First-principles data

Compound & Space group & System & Theory & Remark & Result \\
\hline
AgMgRuF6 & P-31c & - & DFT-r2SCAN & - & vibrational free energy (50 K) 49 meV/atom; vibrational free energy (100 K) 46 meV/atom; vibrational free energy (200 K) 32 meV/atom; vibrational free energy (298 K) 9 meV/atom; vibrational free energy (600 K) -100 meV/atom; vibrational free energy (1000 K) -302 meV/atom \\
CuMn2(PO4)2 & P-1 & at a temperature of 600 K & r2SCAN+U & - & lattice thermal conductivity 3.4 W/(m K); isotopically pure lattice thermal conductivity 3.4 W/(m K); lattice thermal conductivity in 100 nm grains 2.8 W/(m K); lattice thermal diffusivity 1.1 mm²/s; isochoric heat capacity 3.08 MJ/(m³ K); heat capacity weighted anharmonic linewidth percent of frequency 3.9 \\
KLiMnO2 & C2/m & - & r2SCAN+U & without LO-TO splitting & top optical phonon 579 cm-1 \\
CuIn4AlSe8 & P-42m & - & r2SCAN+rVV10 and r2SCAN & - & electron Frohlich coupling 0.404; electron polaron binding 8.9 meV; electron polaron mass 0.15 m_e; mean longitudinal polar phonon 22 meV \\
La4N2Se2S & C2/m & free holes & r2SCAN + spin-orbit coupling & The undoped crystal's own electrons and holes change the coefficient by 10 μV/K or more up to 10¹⁸ per cm³ at 900 K, and the second set's often at heavier doping and lower temperature too. Those values hang on the gap, and on giving electrons and holes the same relaxation time. r2SCAN usually makes a gap too narrow. HSE06 gives these bands a gap of 1.62 eV & Seebeck coefficient at 600 K (doping 1e+18 per cm³) 585 μV/K; Seebeck coefficient at 600 K (doping 1e+19 per cm³) 388 μV/K; Seebeck coefficient at 600 K (doping 1e+20 per cm³) 203 μV/K; Seebeck coefficient at 600 K (doping 1e+21 per cm³) 81 μV/K \\
ordered GaAs0.75P0.25 & P-43m & at a temperature of 300 K & DFT-r2SCAN & - & cubic forces at classical thermal displacements percent of harmonic 16; four phonon percent of heat carrying phonons scattering 9; tunnelling percent of conductivity 1 \\
Mg2RuH4 & Cmcm & - & DFT-r2SCAN & - & rms displacement along one axis at 298 K (Mg) 0.092 Å; rms displacement along one axis at 298 K (Ru) 0.067 Å; rms displacement along one axis at 298 K (H) 0.166 Å \\
ordered In1.5Ga0.5O3 & Ia-3 & free holes & HSE06 + spin-orbit coupling & - & Seebeck coefficient at 600 K (doping 1e+18 per cm³) 832 μV/K; Seebeck coefficient at 600 K (doping 1e+19 per cm³) 634 μV/K; Seebeck coefficient at 600 K (doping 1e+20 per cm³) 435 μV/K; Seebeck coefficient at 600 K (doping 1e+21 per cm³) 238 μV/K \\
L12 MnPt3 & Pm-3m & - & DFT-PBEsol & - & current weighted mean free path at 300 K 14 nm; currents spin polarisation towards the majority 50 % \\
stannite CZGSe & - & inner-shell 3d electrons of Ge atoms, reference: germanium, in space group 227 & DFT-r2SCAN & - & binding energy from the valence band top 30.36 eV; binding energy shift 1.00 eV; initial state part of the shift 1.23 eV; screening part of the shift -0.22 eV \\
SrSnB2S6 & R-3 & - & DFT-r2SCAN & - & strongest infrared line 834 cm-1; strongest infrared line's intensity 3780 km/mol; total infrared intensity 5601 km/mol; highest polar longitudinal frequency 873 cm-1 \\
MnCu4Sn & F-43m & - & DFT-r2SCAN & without LO-TO splitting & top optical phonon 331 cm-1 \\
CrP2O8 & C2/c & at a temperature of 300 K & DFT-r2SCAN & - & lattice thermal conductivity (a) 8.8 W/(m K); lattice thermal conductivity (b) 5.7 W/(m K); lattice thermal conductivity (c) 3.8 W/(m K) \\
indium oxyhydroxide & Pmn2_1 & - & DFT-r2SCAN & - & energy of formation -1.57 eV/atom \\
Ag2PbGeS4 & Ama2 & - & DFT-HSE06 & - & electronic permittivity 7.16; refractive index 2.68; birefringence 0.089; reflectance below the gap 0.208; electronic polarisability 29.3 Å³ per formula unit \\
NbRuSb half-Heusler & - & - & DFT-r2SCAN & - & isochoric specific heat at 298 K 0.221 J/(g K) \\
Mg2Te3O8 & C2/c & - & DFT-r2SCAN & without LO-TO splitting & top optical phonon 785 cm-1 \\
CALYO & I4mm & - & DFT-r2SCAN & - & powder d 1.45 pm/V; largest d with pump and harmonic polarised alike 2.60 pm/V; Miller ratio 0.065 pm/V \\
Cu3VSeS3 & R3m & at a temperature of 600 K & DFT-r2SCAN & - & cubic forces at classical thermal displacements percent of harmonic 27; four phonon percent of heat carrying phonons scattering 21; tunnelling percent of conductivity 2 \\
SmSF & P4/nmm & free holes & r2SCAN + spin-orbit coupling & - & highest power factor over relaxation time (300 K) 8.0 ×10¹⁰ W/(m K² s); highest power factor over relaxation time (600 K) 29 ×10¹⁰ W/(m K² s); highest power factor over relaxation time (900 K) 53 ×10¹⁰ W/(m K² s) \\
6-manganese tetraphosphide & P-1 & - & r2SCAN + spin-orbit coupling & The undoped crystal's own electrons and holes change the coefficient by 10 μV/K or more up to 10¹⁸ per cm³ at 600 K and up to 10¹⁹ at 900 K, and the second set's often at heavier doping and lower temperature too. Those values hang on the gap, and on giving electrons and holes the same relaxation time. r2SCAN usually makes a gap too narrow. HSE06 gives these bands a gap of 1.61 eV & undoped carriers of each sign (600 K) 4.7e+17 per cm³; undoped carriers of each sign (900 K) 9.2e+18 per cm³ \\
TmFe4B & P6/mmm & - & DFT-PBEsol & - & plasma energy (carriers by spin, majority) 2.8 eV; states at Fermi level (carriers by spin, majority) 0.32 per eV per atom; electron phonon coupling lambda (carriers by spin, majority) 0.23; transport electron phonon coupling (carriers by spin, majority) 0.26; plasma energy (carriers by spin, minority) 1.9 eV; states at Fermi level (carriers by spin, minority) 0.48 per eV per atom \\
RhSi3P2 & P1 & - & DFT-r2SCAN & signs depend on the cell's orientation & piezoelectric strain coefficient (d31) 0.0 pC/N; piezoelectric strain coefficient (d32) -0.1 pC/N; piezoelectric strain coefficient (d33) -0.1 pC/N; piezoelectric strain coefficient (d34) -0.9 pC/N; piezoelectric strain coefficient (d35) -0.5 pC/N; piezoelectric strain coefficient (d36) -0.5 pC/N \\
Ag2AlBO4 & I-4 & - & DFT-r2SCAN & - & elastic constant (C16) -3.7 GPa \\